HfZr2TiN4 (Cm)
functional: r2SCAN
remark: doubtful: it includes the strain energy of another functional's geometry
E_rel (reference: Pmm2 ordering, 62% unlike pairs): -6.506 meV/atom